DFT results

At the PBE+D3(BJ) level, a Cl_{S} center in molybdenite (moly disulfide) (space group P6_3/mmc, no. 194) (biaxial ε∥ = +3.6% on (0001), doping level 1/16) shows a substitution energy of 1.09 eV.

According to PBEsol, a neutral B_{i} center in B2 nickel monoaluminide (space group Pm-3m, no. 221) (Al-rich environment, 32 atoms per supercell) has a formation energy of 3.02 eV.

According to optB88-vdW, trigonal Pt2S2SeTe (space group P3m1, no. 156) has a density of states within about 0.2 eV of the Fermi level of 0.257 states/eV per atom.

According to PBE+D3(BJ), a neutral Se_{i} center in beta-gallium monoselenide (space group P6_3/mmc, no. 194) (Ga-rich environment, 32 atoms per supercell) has a formation energy of 1.99 eV.

According to PBEsol, monoclinic YSc4In2N7 (space group Cm, no. 8) has a volume of 12.0 Å³/atom.

At the PBE level, a Nb_{Zr} center in monoclinic ZrTiN2 (space group C2/m, no. 12) (25% Nb substitution) shows a lattice constant a of 10.33 Å, a lattice constant b of 3.119 Å, a lattice constant c of 5.425 Å, a mean distance from the doped site to its 6 nearest neighbours of 2.226 Å and a change in volume per atom of -1.773 %.

At the PBEsol level, trigonal MgCd2ZnS4 (space group P3m1, no. 156) shows an elastic Debye temperature of 259.2 K.

According to PBE, tetragonal CuAl3(110) (space group P4/mmm, no. 123) (3.9 Å thick layer) (remark: doubtful: it includes the strain energy of another functional's geometry) has a surface energy of 1.15 J/m2.